{"formula": "3C-silicon carbide", "case": "Mg substitutional on Si, 3C polytype, charge +1, spin 3/2, about Td symmetry, nucleus: Si with 4 C at 1.88 Å, 4.61 Å from the atom with the most spin, mean of 12 alike", "xc": "HSE06", "remark": "the isotropic part lacks core polarization", "smallest-magnitude principal value of the ²⁹Si hyperfine tensor [MHz]": 0.42, "middle principal silicon-29 HFC value by magnitude [MHz]": 0.49, "²⁹Si HF tensor principal value A_ii (largest in magnitude) [MHz]": -0.79}